Simulation summary

Within N12, Mn3Sn2 (Pnma) (+5.4% shear strain between [100] and [010]) is found to have a magnetic moment of 1.23 μB/atom. Within hybrid DFT (HSE06), AmI3 (P63/m) is found to have a magnetic moment of 1.50 μB/atom.